With HSE06+D3, we obtain for trigonal CdI6Sr2 (space group No. 162) (at 4.5 GPa) a volume of 35.6 Å³ per atom.